Simulation summary

With r2SCAN, we obtain for an O atom (neighbours Ga at 1.91 Å (which has 5 O), In at 2.19 Å (6 O), In at 2.20 Å (5 O), In at 2.23 Å (5 O); 2.5 Å from the defect) at interstitial H (charge -1; as H on metal; nearest metals In at 1.8 Å, In at 2.2 Å, Zn at 2.8 Å, In at 3.2 Å and Ga at 3.4 Å) in amorphous In-Ga-Zn oxide (In:Ga:Zn = 3:2:1) (remark: not checked against measurements; a learned potential made the glass; usually not the lowest form at this charge; without the cell's charged background, about 0.2 eV higher per unit of positive charge; with the core hole its sign may differ) an initial-state O 1s binding-energy shift (relative to its element's mean in the defect-free film) of -0.50 eV and an initial-state O 1s binding-energy shift (relative to the same atom without the defect) of -0.55 eV.

With rev-vdW-DF2, we obtain for Al(CH3)3F adsorbed on RuAl(110) exposing both Al and Ru atoms (remark: this method missed its lab check; a bond is so stretched that an adsorbate may be little more than its pieces; some starts fell apart, so it may be short-lived) a formation energy (against Al(s), CH4(g), HF(g) and H2(g)) of -0.58 eV.

With RPBE//rev-vdW-DF2, we obtain for the reaction Ni(tmeda)Cl2(g) + 10/3 SiH2I2(g) → NiSi(s) + tmeda(g) + 5/3 SiI4(g) + 2/3 SiHCl3(g) + 3 H2(g) (tmeda: tetramethylethylenediamine) (remark: this method missed its lab check, putting depositions too far uphill) an electronic reaction energy of -1.83 eV, a reaction free energy with each gas at 1 bar (200 °C) of -2.96 eV, a reaction free energy with each gas at 1 bar (300 °C) of -3.16 eV and a reaction free energy with each gas at 1 bar (400 °C) of -3.36 eV.

With HISS, we obtain for N interstitial near the SiO2/Si3N4 interface (1.2 Å into the amorphous SiO2 from interface 1, bonded to 1 N at charge +3, bonded to 3 Si at charge -3) (remark: one site in one model; includes a wider rearrangement of the stack; the defect moves or rebonds away from this site; its depth differs with its charge; the same calculation in HSE06 missed its lab check) an effective correlation energy U (charge -1) of 2.26 eV.

Calculations on Pca2₁ HfO2 with 6.25% Nd on cation sites, compensated by vacancies on 1.56% of O sites ((111) film at 0% biaxial strain, one quasi-random Hf30Nd2O63 cell, uniform polarization reversal with the polar and spacer layers swapping roles) with r2SCAN+rVV10 (remark: not checked against measurements) yield a switching barrier of 68.5 meV per formula unit, an energy of the reversed state relative to the start, with the dopants left in place of 24.3 meV per formula unit, a spontaneous polarization (half the charge switched along c) of 48.3 μC/cm² and a spontaneous polarization (normal to the film) of 28.1 μC/cm².

Calculations on the recoil ejection of Ga from the surface of bare GaN(10-10) (kick 25° from the outward normal at a random open azimuth to the Ga atom, which has 3 Ga-N bonds to the surface and lies 0.26 Å below the highest atom, 0.99 nm² cell at 0 K) with r2SCAN+rVV10 on r2SCAN geometries (remark: not checked against measurements) yield a frozen-atom removal energy (to take neutral Ga far away with every atom frozen) of 9.19 eV.

With ωB97X-D3(BJ), we obtain for the bimolecular oxidative-addition reaction between Ir(CH2CHCH2)(CO)3(g) and N2H4(g) producing Ir(CH2CHCH2)(NH2)2(CO)3(g) a N-N distance (broken bond, in the product) of 2.78 Å, a N-N Mayer bond order (broken bond, in the product) of 0.00, a Ir-N distance (shorter new bond in the product) of 2.06 Å, a Ir-N Mayer bond order (shorter new bond in the product) of 0.90, a Ir-N distance (longer new bond in the product) of 2.07 Å and a Ir-N Mayer bond order (longer new bond in the product) of 0.81.

With PBE0-D3(BJ)//ωB97X-D3(BJ), we obtain for the gas-phase dissociative ionization e⁻ + MnCp(C2Me2)(CO) → Mn(C2Me2)(CO) + Cp⁺ + 2 e⁻ (C2Me2: 2-butyne) (remark: not checked against measurements; a ground state's spin is unsure) a thermochemical threshold energy at 0 K of 11.40 eV.

With CCSD(T)//ωB97X-D3(BJ), we obtain for the gas-phase ligand exchange VCl4 + SiH2I2 → VCl3I + SiH2ClI (remark: not checked against measurements) a reaction enthalpy at 298 K of -16.7 kJ/mol.

Calculations on interstitial O near the interface of Hf0.5Zr0.5O2/SiO2 on Si(001) (1.5 Å into the amorphous SiO2 from interface 3, the second interface of SiO2 with Hf0.5Zr0.5O2, bonded to 1 O + 1 Si at charge 0, bonded to 2 Si at charge -2) with HISS (remark: one site in one model; a metastable level in HSE06; not converged with the cell's size; the same calculation in HSE06 missed its lab check) yield a transition level above valence band of Si (0/-1) of 0.04 eV.

Calculations on Mg interstitial in a-Mo2C (relaxed from the largest voids, mean over sites) with PBEsol on r2SCAN geometries (remark: not checked against measurements; a learned potential made the glass) yield a solution energy (against bulk Mg) of 1.77 eV.

With transition-state theory on r2SCAN+rVV10, we obtain for the reaction Al-O + NH3 → Al-NH2 + H-O of one molecule with one Al-O bond in Al3O3N in the amorphous state (at one 1.98 Å bond picked for a low transition state, with the attacked Al bonded to 4 O and 1 N, and the leaving O to 3 Al at angles of 89° and 138° to the bond) (remark: not checked against measurements; a learned potential made the glass; other bonds change too; the search is unsure in glasses with a metal; includes the molecule's move from another atom, where it may react more easily; rough, as the saddle's unstable mode wasn't resolved; the attacked bond doesn't fully break; a higher saddle may lie on the way; no tunnelling or back reaction) a log10 of the rate constant in s⁻¹ (once the molecule is beside the bond, 400 °C) of 8.9 and a log10 of the rate constant in s⁻¹ (once the molecule is beside the bond, 900 °C) of 10.6.

With rev-vdW-DF2, we obtain for the reaction Ru(CH2CHCH2)2(cod)* → Ru(CH2CHCH2)(cod)* + CH2CHCH2* on Ru(0001) precovered with 1.9 CH2CHCH2 per nm² (1.59 nm² cell, cod: 1,5-cyclooctadiene) (remark: this method missed its lab check on clean surfaces' barriers; the path may rise further; a lower path may have been missed; any barrier to entering the layer is left out; only an estimate, as no saddle converged) an energy of the transition state relative to the gas-phase reactant of -0.91 eV.

With TASK on r2SCAN+rVV10 geometries, we obtain for 2H-WSe2 (space group P63/mmc) with Cl replacing 2.08% of the Se atoms (6.7×10²⁰ cm⁻³) (bulk layered crystal, periodic array of neutral dopants, at the undoped r2SCAN+rVV10 lattice, no spin-orbit coupling) (remark: not checked against measurements) a Fermi level above the conduction band edge (undoped host with as many electrons in rigid bands) of 0.131 eV and a density of states at the Fermi level (undoped host with as many electrons in rigid bands) of 1.1e+22 per eV per cm³.

Calculations on Si diffusion along the Σ3 (111)[1-10] symmetric tilt grain boundary in bcc W with PBEsol (remark: the same calculation in r2SCAN missed its lab check) yield an energy of the substitutional Si above the most stable state of Si there of 0.24 eV and an energy of the Si interstitial or interstitialcy above the most stable state of Si there of 0.00 eV.

Calculations on migration of the S interstitial in cubic titanium monocarbide in Fm-3m (at rest S takes a site of C and pushes that atom out) with PBEsol on rescaled r2SCAN geometries (remark: not checked against measurements; the lowest interstitial has a host atom off its site, which may take a high barrier to reach; in the undisturbed crystal it would dissolve less, bind to vacancies much more strongly and perhaps move faster; a lower path may have been missed; reaching this path from the most stable site may cost more) yield a migration barrier for diffusion in three dimensions (without zero-point energy) of 5.74 eV and a migration barrier for diffusion in three dimensions (with zero-point energy from r2SCAN) of 5.72 eV.

Calculations on a surface Y atom (bonded to 5 O, and to S of the adsorbate; 1.4 Å below the adsorbate-free surface's top heavy atom; one of 3 alike) beside reacted EtSH (split into C2H5S (on Y) and H (on O)) on bixbyite Y2O3(111) fluorinated to 3.1 bridge-bonded F atoms nm⁻² (coverage 0.52 per nm²) with HSE06 ΔSCF on r2SCAN+rVV10 geometries (remark: its lab check passed, but had no case like this; other products may be lower; less sure for a transition metal in a compound) yield a core-level Y 3d5/2 binding-energy shift (relative to the substrate's own line) of 0.36 eV.

Calculations on a regular Si-O bond near the interface of amorphous Al2O3 on amorphous SiO2 (0.4 Å into the amorphous Al2O3 from interface 1, total charge 0, reaction: among the atoms of Si-O + a free H atom, a step that breaks Al-O, Al-O and Al-O and forms Al-O and O-H) with HISS (remark: one path at one site in one model; not checked against measurements) yield a reaction energy (final less initial state) of 1.10 eV.

With DD-PBE0 on HSE06 geometries, we obtain for the (S_C–Mg_C) defect complex in cubic diamond (carbon) (charge +1, spin 1/2, about C3v symmetry, nucleus: C with 4 C at 1.50 to 1.60 Å and 1 Mg at 1.95 Å, 1.59 Å from the atom with the most spin, mean of 3 alike) an isotropic ¹³C hyperfine coupling a of -2.28 MHz, an axial ¹³C hyperfine coupling b (A∥ = a + 2b) of 2.93 MHz and a net spin on the atom (in its Voronoi cell) of 0.019 electrons.

With G0W0@ωB97X-D3(BJ)//ωB97X-D3(BJ), we obtain for gaseous P(SH)2 (name: bis(sulfanyl)phosphorus) (remark: not checked against measurements) a binding energy of occupied level 1 (counted from the highest, with levels of like energy grouped) of 7.7 eV, a binding energy of occupied level 2 (counted from the highest, with levels of like energy grouped) of 9.8 eV, a binding energy of occupied level 3 (counted from the highest, with levels of like energy grouped) of 10.2 eV, a binding energy of occupied level 4 (counted from the highest, with levels of like energy grouped) of 10.5 eV, a binding energy of occupied level 5 (counted from the highest, with levels of like energy grouped) of 10.9 eV and a binding energy of occupied level 6 (counted from the highest, with levels of like energy grouped) of 11.1 eV.

With rev-vdW-DF2, we obtain for an ordered monolayer of the carboxylic acid C12H24O2 (R-COOH → RCOO* + H*, R = undecyl, H* on a surface anion) on bare AlN(10-10) (3.24 molecules per nm², 1 per cell) (remark: this kind of calculation missed its lab check) a monolayer thickness (from the uncoated surface's top atom to the molecules', not counting H) of 11.1 Å.

With RPBE//rev-vdW-DF2, we obtain for Si3H8 adsorbed on Si-terminated CoSi2(111) precovered with 3.4 acac per nm² (1.49 nm² cell, acac: acetylacetonate) (remark: the same calculation in rev-vdW-DF2 missed its lab check on clean surfaces; the layer has a lower arrangement that the search missed; the clean surface's cell may differ in width) a change in adsorption energy from the clean surface (positive if weaker) of -0.07 eV.

With r2SCAN+rVV10, we obtain for a slab model of the orthorhombic Pca21 Hf0.5Zr0.5O2 (101) surface (free-standing, 8 cation layers) (polar axis c, Hf and Zr in alternate planes, with 3 HCl taken up on each face per 37 Å² cell) (remark: not checked against measurements; includes the effect of the field from its faces' net charge; it may have no barrier to the lower form; only metastable) an excess stress per face along the cell's 5.04 Å edge (positive if tensile) of -2.66 N/m, an excess stress per face perpendicular to the cell's 5.04 Å edge (positive if tensile) of -1.55 N/m and a magnitude of the shear excess stress per face along the cell's 5.04 Å edge of 0.97 N/m.

With r2SCAN+rVV10 on r2SCAN geometries, we obtain for the recoil ejection of F from the surface of initially bare Ge(100), with buckled dimers (p(2×2)), then modified (added HF: 4.7 per nm²) (kick along the outward normal to the F atom, which has 1 F-Ge bond to the surface and is outermost, 1.28 nm² cell at 0 K) (remark: the same calculation in r2SCAN missed its lab check on differences between elements' cohesive energies) a frozen-atom removal energy (to take neutral F far away with every atom frozen) of 5.23 eV.